Computed values

CaMg2Au2In2 (space group R-3m) was studied in DFT-r2SCAN, where its field gradient Vzz (Au) equals 18.7 ×10²¹ V/m².
La2IrPt4Ga3 (space group P-4m2) was studied in DFT-r2SCAN, where its field gradient Vzz (Ir) equals -5.63 ×10²¹ V/m² and its field gradient's asymmetry (Ir) equals 0.00.
ZnAu2SiTe4 (space group I-42m) was studied in r²SCAN+rVV10, where its field gradient Vzz (Au) equals -4.83 ×10²¹ V/m², its field gradient's asymmetry (Au) equals 0.00, its quadrupole coupling size (Au) equals 63.9 MHz and its highest NQR line (Au) equals 32.0 MHz.
Na2HgF4 (space group I41/amd) was studied in DFT-r2SCAN, where its field gradient Vzz (Hg) equals 27.4 ×10²¹ V/m² and its field gradient's asymmetry (Hg) equals 0.00.
Within DFT-r2SCAN, La4Os6O19 (space group I23) is found to have a field gradient Vzz (Os) of 20.1 ×10²¹ V/m² and a field gradient's asymmetry (Os) of 0.90.
Within DFT-r2SCAN, Y2FeIr3P4 (space group P-4m2) is found to have a field gradient Vzz (Fe) of 0.79 ×10²¹ V/m².
Y2ScPtGa3Ge2 (space group Amm2) was studied in DFT-r2SCAN, where its field gradient Vzz (Pt) equals 5.32 ×10²¹ V/m² and its field gradient's asymmetry (Pt) equals 0.34.
Within r²SCAN+rVV10, RbCuIrBr6 (space group C2) is found to have a field gradient Vzz (Ir) of -3.77 ×10²¹ V/m², a field gradient's asymmetry (Ir) of 0.22, a quadrupole coupling size (Ir) of 74.3 MHz and a highest NQR line (Ir) of 37.5 MHz.
Fe2RhPt (space group P4/mmm) was studied in DFT-r2SCAN, where its field gradient Vzz (Pt) equals 8.05 ×10²¹ V/m² and its field gradient's asymmetry (Pt) equals 0.00.
Within DFT-r2SCAN, BaIrZnAl2 (space group P4/mmm) is found to have a field gradient Vzz (Ir) of -2.65 ×10²¹ V/m² and a field gradient's asymmetry (Ir) of 0.00.
Within r²SCAN+rVV10, MgHg2Se3 (space group Imm2) is found to have a field gradient Vzz (Hg) of -0.81 ×10²¹ V/m² and a field gradient's asymmetry (Hg) of 0.54.
Within DFT-r2SCAN, KIrCl2F4 (space group P4_2/mcm) is found to have a field gradient Vzz (Ir) of 39.8 ×10²¹ V/m² and a field gradient's asymmetry (Ir) of 0.03.
Sr2Ir2ZnGa (space group Ibam) was studied in DFT-r2SCAN, where its field gradient Vzz (Ir) equals 1.76 ×10²¹ V/m² and its field gradient's asymmetry (Ir) equals 0.96.
Within DFT-r2SCAN, La5In2Bi (space group I4/mcm) is found to have a field gradient Vzz (In) of -9.25 ×10²¹ V/m², a field gradient's asymmetry (In) of 0.67, a quadrupole coupling size (In) of 173 MHz, a highest NQR line (In) of 27.7 MHz, a field gradient Vzz (Bi) of -17.8 ×10²¹ V/m² and a field gradient's asymmetry (Bi) of 0.00.
Na6Au2Ga (space group R-3m) was studied in DFT-r2SCAN, where its field gradient Vzz (Au) equals -4.44 ×10²¹ V/m², its field gradient's asymmetry (Au) equals 0.00, its quadrupole coupling size (Au) equals 58.7 MHz and its highest NQR line (Au) equals 29.4 MHz.
Y2PdPt (space group Pmn2_1) was studied in DFT-r2SCAN, where its field gradient Vzz (Pt) equals -16.7 ×10²¹ V/m² and its field gradient's asymmetry (Pt) equals 0.84.
Co3PtAl4 (space group P4/mmm) was studied in DFT-r2SCAN, where its field gradient Vzz (Pt) equals -0.18 ×10²¹ V/m², its field gradient's asymmetry (Pt) equals 0.00 and its field gradient's asymmetry (Al) equals 0.11.
Sc3IrGe2 (space group Pnma) was studied in DFT-r2SCAN, where its field gradient Vzz (Ir) equals 46.1 ×10²¹ V/m², its field gradient's asymmetry (Ir) equals 0.12, its quadrupole coupling size (Ir) equals 910 MHz and its highest NQR line (Ir) equals 456 MHz.
LaIr (space group Pnma) was studied in DFT-r2SCAN, where its field gradient Vzz (Ir) equals 18.5 ×10²¹ V/m² and its field gradient's asymmetry (Ir) equals 0.09.
Sr5Cu (space group Cm) was studied in DFT-r2SCAN, where its field gradient Vzz (Cu) equals -2.23 ×10²¹ V/m², its field gradient's asymmetry (Cu) equals 0.19, its quadrupole coupling size (Cu) equals 11.9 MHz and its highest NQR line (Cu) equals 5.97 MHz.
Within DFT-r2SCAN, YCuAu (space group P-6m2) is found to have a field gradient Vzz (Au) of 32.6 ×10²¹ V/m², a field gradient's asymmetry (Au) of 0.00, a quadrupole coupling size (Au) of 431 MHz and a highest NQR line (Au) of 216 MHz.
Within DFT-r2SCAN, PtCuZn (space group P3m1) is found to have a field gradient Vzz (Pt) of -27.6 ×10²¹ V/m² and a field gradient's asymmetry (Pt) of 0.00.
Sr2Ir2In3 (space group C2/m) was studied in DFT-r2SCAN, where its field gradient Vzz (Ir) equals -21.0 ×10²¹ V/m² and its field gradient's asymmetry (Ir) equals 0.88.
Within DFT-r2SCAN, Li2HgZnF6 (space group R3) is found to have a field gradient Vzz (Hg) of 15.9 ×10²¹ V/m², a field gradient's asymmetry (Hg) of 0.00, a quadrupole coupling size (Hg) of 149 MHz and a highest NQR line (Hg) of 74.4 MHz.
Sr2Mg3Au2 (space group C2/m) was studied in DFT-r2SCAN, where its field gradient Vzz (Au) equals 15.5 ×10²¹ V/m² and its field gradient's asymmetry (Au) equals 0.49.
Sc2Ni3IrSn4 (space group P-4m2) was studied in DFT-r2SCAN, where its field gradient Vzz (Ir) equals -6.31 ×10²¹ V/m² and its field gradient's asymmetry (Ir) equals 0.00.
Within DFT-r2SCAN, ZrAu2 (space group I4/mmm) is found to have a field gradient Vzz (Zr) of 0.01 ×10²¹ V/m², a field gradient Vzz (Au) of -3.89 ×10²¹ V/m², a field gradient's asymmetry (Au) of 0.00, a quadrupole coupling size (Au) of 51.4 MHz and a highest NQR line (Au) of 25.7 MHz.
TiPt2Zn (space group Pmmn) was studied in DFT-r2SCAN, where its field gradient Vzz (Pt) equals 6.98 ×10²¹ V/m² and its field gradient's asymmetry (Pt) equals 0.50.
AgAuBr4 (space group C2/c) was studied in r²SCAN+rVV10, where its field gradient Vzz (Au) equals -0.59 ×10²¹ V/m², its field gradient's asymmetry (Au) equals 0.84, its quadrupole coupling size (Au) equals 7.75 MHz and its highest NQR line (Au) equals 4.31 MHz.
Sc4MgCu2Au (space group R-3m) was studied in DFT-r2SCAN, where its field gradient Vzz (Au) equals 8.48 ×10²¹ V/m², its field gradient's asymmetry (Au) equals 0.00, its quadrupole coupling size (Au) equals 112 MHz and its highest NQR line (Au) equals 56.1 MHz.
Within DFT-r2SCAN, Pd3AuSb6Te2 (space group R-3) is found to have a field gradient Vzz (Pd) of -2.63 ×10²¹ V/m², a field gradient Vzz (Au) of -2.38 ×10²¹ V/m² and a field gradient's asymmetry (Au) of 0.00.
Within r²SCAN+rVV10, IrNb3S8 (space group C2/m) is found to have a field gradient Vzz (Ir) of -12.0 ×10²¹ V/m², a field gradient's asymmetry (Ir) of 0.08, a quadrupole coupling size (Ir) of 237 MHz and a highest NQR line (Ir) of 118 MHz.